formula & case & method & remark & result \\
\hline
amorphous SiO$_2$ with a surface OH density of 4.1 nm⁻² & band of the C-H stretch of CH2 bonded to C and N (the lower in wavenumber of 2 such; one mode per cell) at the reacting site after the step O-H* + Hf(NEtMe)4 → O-Hf(NEtMe)3* + HNEtMe, A$_{cell}$ = 1.5 nm² & r2SCAN+rVV10 & such values missed their lab check in r2SCAN+rVV10; one small patch, and a learned potential made the glass; the product may have lower forms & harmonic wavenumber 2938 cm-1; anharmonic wavenumber (Morse estimate) 2805 cm-1; harmonic wavenumber with D in place of H 2140 cm-1 \\
Si(100)-(2×1) surface made up of H–Si–Si–OH dimers with all OH groups on one side of the row & band of the bend of SiH bonded to three Si (8 modes per cell), A$_{cell}$ = 1.2 nm² & rev-vdW-DF2 & - & harmonic wavenumber (intensity-weighted mean) 585 cm-1 \\